Computed values

Formula	Symmetry	System	Functional	Computed direct gap E_g,dir [eV]
LiP5	Pna21	(100) surface, 15.7 Å film	GGA-PBE	0.847